TaMnSe5 (P21/m) (-0.75% uniaxial strain along [010]) was studied in HSE06 hybrid DFT (remark: not the ground state), where its density of states within about 0.4 eV of the Fermi level equals 0.172 states/eV per atom, its spin polarisation near the Fermi level equals 61.13 % and its largest spin moment on one atom equals 4.056 μB.
Within DFT (PBEsol), HfZrTi2Si8 (Pm) (+0.8% biaxial strain in the (100) plane) is found to have a density of states within about 0.4 eV of the Fermi level of 0.286 states/eV per atom, an energy relative to the unstrained cell of 1.450 meV/atom and a mean in-plane stress, positive in tension of 2.058 GPa.
YRu3AlSn (P-6m2) was studied in HSE06 hybrid DFT, where its density of states within about 0.4 eV of the Fermi level equals 0.634 states/eV per atom.
Co6Al5Si (Cmmm) was studied in TM, where its density of states within about 0.4 eV of the Fermi level equals 0.430 states/eV per atom, its spin polarisation near the Fermi level equals 48.93 % and its largest spin moment on one atom equals 0.341 μB.
Within r2SCAN meta-GGA, WHf3S4Se4 (R3m) is found to have a density of states within about 0.4 eV of the Fermi level of 0.377 states/eV per atom.
C12H12Br2Cl2AgN2 (P-1) was studied in r²SCAN+D3(BJ), where its density of states within about 0.4 eV of the Fermi level equals 0.091 states/eV per atom.
CdSn3Zn2O6 (Cmm2) was studied in MS1, where its density of states within about 0.4 eV of the Fermi level equals 0.124 states/eV per atom.
ordered Hf2.5Zr0.5Se4 (P1) (ε_[001] = +0.5%, uniaxial) was studied in DFT (PBEsol), where its density of states within about 0.4 eV of the Fermi level equals 0.493 states/eV per atom, its energy relative to the unstrained cell equals 0.203 meV/atom and its uniaxial stress, positive in tension equals 0.544 GPa.
Within MS1, NbSn2PtTe7Se (Pm) (ε_[001] = -1.5%, uniaxial) is found to have a density of states within about 0.4 eV of the Fermi level of 0.512 states/eV per atom.
Fe3Ir2PdNi6 (Pmm2) was studied in HSE06 hybrid DFT, where its density of states within about 0.4 eV of the Fermi level equals 0.295 states/eV per atom, its spin polarisation near the Fermi level equals -9.02 % and its largest spin moment on one atom equals 3.597 μB.
VMn3Te8 (R-3m) was studied in r²SCAN+rVV10, where its density of states within about 0.4 eV of the Fermi level equals 0.428 states/eV per atom, its spin polarisation near the Fermi level equals 57.64 % and its largest spin moment on one atom equals 3.619 μB.
h-Fe3O4 (Cmcm) was studied in vdW-DF (remark: not the ground state), where its density of states within about 0.4 eV of the Fermi level equals 0.968 states/eV per atom, its spin polarisation near the Fermi level equals -33.01 % and its largest spin moment on one atom equals 3.842 μB. Measurements on Fe3O4 (Fd-3m) find an ordered moment of 3.82 μB (for Fe, A site, polarized neutron diffraction).